## ScIn2 [Cmmm, No. 65]
DFT (r2SCAN) results
lowest principal value of ρe-ph at 300 K from the r2SCAN functional: 13.80 uOhm cm